Relaxed structures from a DFT study of these cases:
- an O dangling bond (backed by one Al and one H) with F in place of the O near the interface of amorphous Al2O3 on monolayer WSe2
- an O dangling bond (backed by one Al and one H) near the interface of amorphous Al2O3 on monolayer WSe2

They can include metastable forms and reference structures, such as a clean host or a free molecule. Learned potentials proposed many of the starting structures, and made any amorphous part.

A periodic cell (Al64FH7O99Se32W16), relaxed in HSE06+D3(BJ):
219
Lattice="13.1978 0 0 0 11.4296 0 0 0 19.3007" pbc="T T T"
Se 0.26 1.347 1.53
Se 3.579 1.341 1.518
Se 6.878 1.34 1.544
Se 1.914 4.184 1.534
Se 5.229 4.185 1.541
Se 0.252 7.037 1.541
Se 3.573 7.028 1.512
Se 6.877 7.034 1.54
Se 1.916 9.904 1.511
Se 5.231 9.906 1.514
Se 8.521 9.907 1.547
Se 11.806 9.906 1.537
Se 10.168 1.319 1.611
Se 8.518 4.197 1.58
Se 11.817 4.19 1.588
Se 10.157 7.052 1.576
W 1.925 0.394 3.16
W 5.219 0.38 3.179
W 8.501 0.372 3.218
W 11.842 0.369 3.207
W 0.277 3.24 3.209
W 3.57 3.237 3.188
W 6.867 3.235 3.212
W 10.168 3.245 3.238
W 1.925 6.09 3.176
W 5.217 6.092 3.19
W 8.509 6.096 3.226
W 11.812 6.094 3.221
W 3.58 8.942 3.152
W 6.863 8.947 3.184
W 0.263 8.954 3.174
W 10.168 8.962 3.213
Se 0.296 1.331 4.839
Se 3.567 1.328 4.832
Se 0.283 7.056 4.83
Se 3.564 7.053 4.824
Se 1.937 9.908 4.781
Se 5.207 9.9 4.826
Se 8.496 9.895 4.849
Se 6.848 1.328 4.862
Se 10.179 1.313 4.867
Se 1.931 4.196 4.852
Se 5.21 4.19 4.853
Se 8.502 4.186 4.88
Se 11.829 4.191 4.883
Se 6.848 7.055 4.855
Se 10.163 7.058 4.873
Se 11.834 9.899 4.853
H 1.485 7.375 7.007
H 1.97 10.491 7.074
H 9.659 6.082 7.415
O 12.464 0.409 7.712
H 7.544 8.276 7.817
O 9.834 10.113 7.809
O 1.516 2.067 7.902
O 9.567 5.281 7.929
O 7.079 9.125 7.866
O 1.654 10.255 7.949
O 1.432 7.372 7.969
Al 10.755 0.235 8.129
O 4.355 7.308 8.146
O 6.976 5.989 8.165
O 6.721 0.229 8.289
O 9.233 0.983 8.258
O 11.784 3.087 8.348
O 7.212 3.231 8.317
O 4.419 1.732 8.377
Al 13.093 2.014 8.446
O 12.126 5.862 8.351
O 12.272 8.827 8.384
Al 8.15 10.7 8.407
O 4.532 4.529 8.489
Al 5.448 8.719 8.581
Al 13.163 10.405 8.639
Al 5.514 3.094 8.69
Al 12.979 7.233 8.736
O 4.353 10.069 8.736
Al 11.027 4.588 8.829
Al 8.052 4.821 8.818
Al 5.477 6.109 8.948
Al 5.174 0.213 9.003
Al 2.735 1.79 9.037
Al 2.84 7.095 9.014
Al 8.415 2.208 9.125
Al 10.704 9.292 9.096
Al 2.596 10.035 9.532
O 9.447 3.588 9.555
O 11.471 10.88 9.695
O 2.38 5.596 9.803
O 6.017 7.801 9.931
O 9.886 8.071 9.942
O 2.842 0.297 10.019
Al 3.709 4.382 10.119
O 0.841 9.947 10.114
O 8.489 10.34 10.148
O 0.066 1.57 10.219
O 2.93 8.339 10.286
O 2.591 2.978 10.38
O 5.409 3.202 10.506
O 0.225 7.242 10.48
O 7.865 1.598 10.642
O 4.926 5.683 10.648
O 5.239 0.492 10.724
O 7.691 4.879 10.658
O 10.756 5.383 10.689
Al 1.099 5.774 11.052
Al 12.058 0.596 11.164
Al 8.674 8.853 11.197
O 0.179 4.284 11.301
Al 9.335 4.333 11.254
Al 10.81 7.128 11.33
Al 0.09 9.075 11.441
Al 8.675 0.156 11.475
Al 6.258 1.688 11.522
Al 1.071 2.579 11.474
Al 6.093 4.62 11.579
Al 5.851 7.632 11.63
Al 3.664 0.442 11.66
O 10.358 0.801 11.7
O 11.576 8.728 11.746
O 9.212 7.354 12.058
Al 2.892 7.895 12.063
O 7.035 8.852 12.085
O 10.531 3.345 12.175
Al 11.821 4.587 12.188
O 12.724 10.712 12.283
O 2.224 6.179 12.372
O 3.722 10.267 12.382
O 1.957 0.946 12.487
O 9.214 9.998 12.533
O 7.179 0.327 12.563
O 12.673 1.736 12.638
O 6.707 3.151 12.604
O 6.542 6.245 12.645
O 1.385 8.688 12.609
O 11.818 6.345 12.674
O 4.494 7.633 12.75
O 4.426 1.785 12.778
O 1.968 3.378 12.986
O 4.637 4.641 13.055
O 8.851 4.992 13.101
Al 10.97 9.937 13.099
Al 8.191 6.627 13.193
Al 10.717 1.812 13.263
Al 0.435 0.403 13.458
Al 2.813 4.982 13.693
Al 7.458 9.563 13.682
Al 2.896 1.841 13.848
O 8.851 2.096 13.837
Al 8.034 3.636 13.796
O 12.316 4.14 13.84
Al 5.304 3.091 13.917
Al 5.183 6.294 13.956
O 10.963 0.003 14.117
Al 7.591 0.915 14.138
Al 4.072 10.239 14.06
Al 0.631 3.444 14.22
Al 11.954 7.012 14.278
Al 1.312 8.932 14.333
O 7.96 7.914 14.396
O 11.116 8.622 14.388
O 5.717 9.859 14.619
O 0.59 10.492 14.723
O 3.456 0.348 14.824
O 1.071 1.776 14.765
O 6.696 4.213 14.766
O 3.662 6.086 14.834
O 8.059 10.818 14.824
O 6.225 1.726 14.907
O 3.725 3.113 14.946
O 1.431 4.848 14.884
O 3.002 9.021 14.857
O 11.167 2.232 15.012
O 0.34 7.591 14.963
Al 11.417 3.957 15.377
O 11.283 5.88 15.453
O 6.019 6.604 15.592
Al 10.813 0.614 15.807
O 9.685 4.131 15.983
Al 7.676 7.546 16.148
Al 10.701 8.918 16.115
O 13.027 3.516 16.391
Al 6.699 4.831 16.407
Al 5.914 10.108 16.396
O 9.172 1.179 16.534
Al 0.556 1.752 16.512
O 9.589 7.658 16.537
Al 3.365 0.434 16.595
Al 1.047 4.919 16.608
Al 9.837 5.891 16.589
Al 4.093 6.05 16.561
O 10.069 10.439 16.566
Al 0.341 10.503 16.567
Al 8.385 10.913 16.571
O 12.429 0.536 16.673
Al 6.183 1.777 16.689
Al 3.671 3.446 16.74
Al 3.196 8.879 16.655
Al 0.269 7.779 16.77
O 7.311 9.159 16.837
O 8.024 5.895 16.886
O 12.286 9.079 16.892
O 1.652 0.291 17.017
Al 9.022 2.843 17.011
O 5.069 4.575 16.997
O 1.488 9.05 17.001
O 4.222 10.32 16.956
O 6.733 0.142 17.056
O 4.435 1.806 17.143
O 7.27 3.115 17.142
O 2.722 4.931 17.147
F 2.025 2.641 17.195
O 3.946 7.553 17.343
O 0.208 6.209 17.422
H 11.822 5.733 17.955
O 10.856 5.533 18.098
O 10.106 3.151 18.341
H 10.715 4.563 18.362
H 10.274 2.487 19.011

A periodic cell (Al64H8O100Se32W16), relaxed in r2SCAN+rVV10:
220
Lattice="13.1978 0 0 0 11.4296 0 0 0 19.3007" pbc="T T T"
Se 3.993 1.051 1.538
Se 7.308 1.058 1.54
Se 5.649 3.895 1.548
Se 3.998 6.739 1.516
Se 7.309 6.747 1.533
Se 2.34 9.622 1.528
Se 5.648 9.623 1.508
Se 8.957 9.625 1.539
Se 0.712 1.034 1.589
Se 10.605 1.055 1.583
Se 2.337 3.894 1.551
Se 8.945 3.916 1.585
Se 12.232 3.933 1.616
Se 0.682 6.76 1.563
Se 10.595 6.783 1.589
Se 12.239 9.633 1.556
W 2.365 0.09 3.218
W 5.649 0.096 3.194
W 8.94 0.094 3.219
W 12.254 0.093 3.243
W 0.706 2.953 3.247
W 3.994 2.951 3.218
W 7.294 2.951 3.228
W 2.359 5.801 3.205
W 5.649 5.807 3.203
W 8.943 5.819 3.24
W 0.697 8.677 3.209
W 4.003 8.652 3.17
W 7.289 8.663 3.182
W 10.596 8.681 3.234
W 10.586 2.956 3.255
W 12.235 5.825 3.257
Se 5.633 9.612 4.841
Se 0.719 1.04 4.897
Se 4.012 1.042 4.881
Se 7.284 1.04 4.884
Se 10.585 1.035 4.905
Se 2.358 3.909 4.901
Se 5.641 3.909 4.886
Se 8.928 3.907 4.911
Se 12.247 3.909 4.923
Se 0.718 6.768 4.867
Se 4.004 6.761 4.857
Se 7.28 6.779 4.877
Se 10.584 6.785 4.916
Se 2.377 9.597 4.85
Se 8.911 9.611 4.861
Se 12.255 9.621 4.9
H 1.37 7.413 7.001
H 1.871 10.818 7.105
H 9.571 6.197 7.416
O 12.384 0.52 7.688
H 7.473 8.41 7.751
O 6.994 9.257 7.801
O 9.736 10.232 7.77
O 1.419 2.199 7.916
O 9.471 5.387 7.922
O 1.548 10.395 7.906
O 1.324 7.503 7.969
Al 10.658 0.366 8.07
O 6.872 6.069 8.114
O 4.245 7.424 8.115
O 9.115 1.087 8.227
O 6.609 0.354 8.287
O 11.651 3.153 8.342
O 7.093 3.329 8.302
O 12.049 5.928 8.334
O 4.297 1.842 8.394
O 12.157 8.918 8.358
Al 8.047 10.821 8.363
Al 12.992 2.114 8.453
O 4.415 4.645 8.497
Al 5.354 8.842 8.514
Al 13.052 10.501 8.605
Al 5.396 3.203 8.676
Al 12.867 7.327 8.721
O 4.244 10.183 8.706
Al 10.922 4.673 8.822
Al 7.951 4.914 8.791
Al 5.377 6.222 8.898
Al 5.063 0.323 9.005
Al 2.735 7.205 8.996
Al 2.621 1.911 9.071
Al 8.287 2.295 9.11
Al 10.59 9.401 9.061
O 9.33 3.669 9.534
Al 2.48 10.145 9.498
O 11.367 10.984 9.66
O 2.29 5.715 9.815
O 5.96 7.914 9.848
O 9.763 8.16 9.882
O 2.711 0.397 10.029
Al 3.613 4.499 10.147
O 0.727 10.022 10.08
O 8.356 10.434 10.107
O 13.16 1.671 10.229
O 2.829 8.454 10.265
O 2.489 3.091 10.427
O 5.297 3.316 10.509
O 0.096 7.34 10.474
O 7.734 1.698 10.639
O 7.591 4.976 10.641
O 4.866 5.83 10.637
O 5.112 0.581 10.735
O 10.646 5.463 10.659
Al 0.987 5.881 11.048
Al 11.941 0.675 11.148
Al 8.518 8.921 11.128
Al 9.222 4.4 11.239
O 0.07 4.384 11.281
Al 10.687 7.212 11.287
Al 8.544 0.235 11.45
Al 13.155 9.173 11.42
Al 6.139 1.774 11.541
Al 0.94 2.687 11.513
Al 5.727 7.665 11.537
Al 6.015 4.706 11.565
Al 3.529 0.523 11.673
O 10.226 0.881 11.658
O 11.435 8.819 11.713
O 9.072 7.419 11.986
Al 2.775 8.047 12.044
O 6.883 8.91 12.037
O 10.426 3.429 12.154
Al 11.714 4.678 12.167
O 12.612 10.793 12.272
O 2.098 6.293 12.386
O 3.557 10.322 12.384
O 1.825 1.042 12.514
O 9.06 10.053 12.494
O 7.054 0.402 12.564
O 12.524 1.807 12.65
O 6.592 3.26 12.64
O 6.441 6.314 12.626
O 1.242 8.777 12.597
O 11.67 6.437 12.663
O 4.381 7.718 12.693
O 4.298 1.86 12.796
O 1.807 3.483 13.05
O 4.497 4.731 13.026
O 8.74 5.068 13.12
Al 10.812 9.978 13.08
Al 10.581 1.885 13.224
Al 8.097 6.706 13.169
Al 0.297 0.49 13.485
Al 7.332 9.625 13.626
Al 2.665 5.081 13.695
O 8.723 2.174 13.784
O 12.207 4.253 13.82
Al 5.044 6.4 13.837
Al 2.743 1.926 13.886
Al 5.187 3.168 13.905
Al 7.938 3.738 13.895
O 10.787 0.055 14.066
Al 7.505 0.971 14.149
Al 3.92 10.3 14.069
Al 11.805 7.052 14.294
Al 1.159 8.981 14.323
Al 0.488 3.556 14.359
O 7.873 7.994 14.361
O 10.967 8.669 14.385
O 5.561 9.915 14.615
O 0.482 10.557 14.73
O 3.318 0.409 14.844
O 0.948 1.869 14.844
O 3.572 6.164 14.828
O 7.915 10.841 14.805
O 6.139 1.794 14.928
O 3.654 3.18 14.947
O 6.539 4.308 14.85
O 2.857 9.059 14.87
O 10.976 2.301 14.986
O 1.393 4.947 14.993
O 0.201 7.639 14.973
Al 11.205 4.043 15.315
O 11.098 5.928 15.476
O 5.845 6.915 15.486
Al 10.634 0.639 15.747
O 9.401 4.165 15.913
Al 7.565 7.619 16.11
Al 10.562 8.936 16.129
O 12.809 3.619 16.223
O 8.947 1.189 16.415
Al 4.377 6.413 16.358
Al 5.754 10.131 16.39
O 9.412 7.692 16.536
Al 3.213 0.496 16.614
O 12.244 0.532 16.556
Al 6.614 4.696 16.559
O 9.922 10.466 16.557
Al 0.193 10.584 16.562
Al 8.228 10.895 16.557
Al 6.078 1.751 16.703
Al 0.29 1.868 16.652
Al 3.619 3.463 16.707
Al 0.889 4.835 16.681
Al 9.658 5.917 16.674
Al 3.018 8.951 16.679
Al 0.179 7.812 16.794
O 7.17 9.2 16.831
O 7.775 5.96 16.898
O 12.145 9.075 16.904
Al 8.959 2.813 17.012
O 4.838 4.776 16.997
O 1.335 9.178 17.034
O 4.065 10.369 16.976
O 6.584 0.136 17.083
O 1.512 0.509 17.075
O 4.324 1.854 17.148
O 7.146 3.098 17.252
O 2.018 3.634 17.315
O 3.709 7.576 17.374
O 0.371 6.265 17.477
O 10.233 2.861 18.21
O 10.5 5.463 18.156
H 11.412 5.778 18.206
H 11.782 2.381 18.33
O 12.787 2.206 18.386
H 10.42 3.823 18.38
H 13.165 2.94 18.889
